Task: estimate the HSE result for a regular Si atom (as a self-trapping site) near the interface of SiO2 on Si(001) (model 4) (at a depth of 1.9 Å in amorphous SiO2 from interface 1, 4-fold coordinated by O) (remark: one site in one model; shallow levels aren't counted).
Answer: charge state stable for all Fermi levels in the Si band gap 0.00 e